DFT results

* monoclinic Sc₆Te₂Se (C2/m): r²SCAN average distance d_avg from Te to the 9 nearest atoms 3.054 Å